InGaZnO$_4$ (amorphous, low density, 4.75 g/cm³), O atom (bonded to 3 Ga; 3.35 Å from the defect) at an O vacancy (charge +2; the missing O was bonded to 1 In, 1 Ga and 1 Zn; nearest metals In at 2.3 Å, Zn at 2.4 Å, Ga at 2.7 Å, Zn at 2.9 Å and Zn at 3.5 Å) by r2SCAN (remark: such values missed their lab check; a learned potential made the glass; includes a lasting rearrangement of the glass) => nuclear quadrupole coupling constant C_Q of ¹⁷O 2.85 MHz, asymmetry parameter of the nuclear quadrupole interaction 0.30
amorphous In-Ga-Zn-O (In:Ga:Zn = 1:1:2), O atom (bonded to 1 Ga and 2 Zn; 2.98 Å from the defect) at an O vacancy holding one H (charge +1; as H on metal; the missing O was bonded to 2 Ga and 1 Zn; nearest metals Ga at 1.8 Å, Ga at 2.1 Å, Ga at 3.2 Å, Zn at 3.4 Å and Zn at 3.4 Å) by r2SCAN (remark: such values missed their lab check; a learned potential made the glass; includes a lasting rearrangement of the glass; the sign means little, as η is near 1) => nuclear quadrupole coupling constant C_Q of ¹⁷O -4.39 MHz, asymmetry parameter of the nuclear quadrupole interaction 0.98
a-In-Ga-O (cation ratio In:Ga = 1:1), O atom (bonded to 4 In at 2.18 to 2.35 Å), defect-free, melt-quenched sample 1 by r2SCAN with semicore states (remark: such values missed their lab check; a learned potential made the glass) => nuclear quadrupole coupling constant C_Q of ¹⁷O 1.78 MHz
amorphous In-Ga-Zn-O (In:Ga:Zn = 4:1:1), O atom (bonded to 4 In; 2.48 Å from the defect) at an O vacancy (charge +2; the missing O was bonded to 3 In and 1 Ga; nearest metals Ga at 1.6 Å, In at 2.1 Å, In at 2.5 Å, In at 2.8 Å and In at 3.3 Å) by LAK on r2SCAN geometries (remark: such values missed their lab check; a learned potential made the glass) => nuclear quadrupole coupling constant C_Q of ¹⁷O 2.34 MHz
amorphous In-Ga-Zn-O (In:Ga:Zn = 2:1:1), O atom (bonded to 2 In and 1 Zn; 2.89 Å from the defect) at an O vacancy holding one H (charge -1; as H on metal; the missing O was bonded to 2 Ga and 1 Zn; nearest metals Ga at 1.7 Å, Ga at 1.9 Å, Zn at 2.4 Å, Ga at 2.6 Å and Ga at 3.7 Å) by HSE06 on r2SCAN geometries (remark: such values missed their lab check; a learned potential made the glass; the structure isn't a minimum in HSE06; metals trap two of the electrons, and in HSE06 such forms are almost never as stable as charge +1) => nuclear quadrupole coupling constant C_Q of ¹⁷O 5.12 MHz
amorphous In-Ga-Zn-O (In:Ga:Zn = 4:2:3), O atom (bonded to 1 In, 1 Ga and 1 Zn; 3.99 Å from the defect) at interstitial H (charge +1; as a hydroxyl; nearest metals Zn at 2.5 Å, Zn at 2.5 Å, In at 2.5 Å, Ga at 2.8 Å and Ga at 2.8 Å) by r2SCAN (remark: such values missed their lab check; a learned potential made the glass) => nuclear quadrupole coupling constant C_Q of ¹⁷O 4.62 MHz, asymmetry parameter of the nuclear quadrupole interaction 0.42
amorphous In-Ga-Zn-O (In:Ga:Zn = 10:1:1), O atom (bonded to 3 In at 2.08 to 2.20 Å), defect-free, melt-quenched sample 1 by HSE06 on r2SCAN geometries (remark: such values missed their lab check; a learned potential made the glass; the sign means little, as η is near 1) => nuclear quadrupole coupling constant C_Q of ¹⁷O 6.36 MHz